ordered CaS0.2Te0.8 (space group I-4m2) was studied in PET-OMAD-S (machine-learned potential) (remark: doubtful: the cell is unstable against strain in DFT), where its B0 equals 26 GPa.